{"compound": "hcp Lu", "system": "+3% biaxial strain in (112̄0), no Poisson relaxation", "method": "GGA-PBEsol", "min. optical phonon freq. at Γ (imag. as negative) [cm^-1]": 67.66, "electron-phonon interaction constant lambda": 0.566, "electronic mean free path at T = 300 K [nm]": 2.500, "measured": "unstrained Lu (P63/mmc): electron–phonon coupling constant = 0.31"}